Calculated properties

According to GGA-PBE, Rb4AuTlSn3 [Cc] has a net magnetic moment of 0.00 μB/atom. At the r2SCAN+rVV10 level, Rb₄CoO₂I₂ [Immm] shows a net magnetic moment of 0.00 μB/atom. According to r²SCAN, Sr₂MnGe₂O₇ melilite has a net magnetic moment of 0.00 μB/atom. At the r2SCAN+D4 level, C₂H₅SCl [P2₁] shows a net magnetic moment of 0.00 μB/atom. According to PBE+U, Fe₂VO₅ [C2/c] has a net magnetic moment of 0.00 μB/atom. According to r2SCAN+U, HgCr₂F₆ [Fd3̄m] has a net magnetic moment of 0.00 μB/atom. According to r²SCAN, Sc₅B₁₀C₄ [P2/m] has a net magnetic moment of 0.00 μB/atom. According to r²SCAN, HfOsAl₂ [Fm3̄m] has a net magnetic moment of 0.00 μB/atom. According to r2SCAN+rVV10, La6NiBr10 [P-1] has a net magnetic moment of 0.00 μB/atom. At the r2SCAN+U level, TlFe₂O₅ [P1̄] (remark: the magnetic order is undecided) shows a net magnetic moment of 0.50 μB/atom. At the r2SCANh level, Rb₂Sr₂U₂O₉ [P3̄m1] shows a net magnetic moment of 0.00 μB/atom. At the r²SCAN level, Sc₄BeSi₅ [P4/m] shows a net magnetic moment of 0.00 μB/atom. According to r2SCAN+U+rVV10, Mn₂NCl [P3̄m1] has a net magnetic moment of 0.00 μB/atom. At the GGA-PBEsol level, Li₄NdPt₂ [P4₂/mnm] (remark: 4f moments left out) shows a net magnetic moment of 0.00 μB/atom. At the r2SCAN+rVV10 level, TiOF₂ [P3₁21] shows a net magnetic moment of 0.00 μB/atom. According to GGA-PBEsol, SrRh₃Ga₂ [P6/mmm] has a net magnetic moment of 0.00 μB/atom.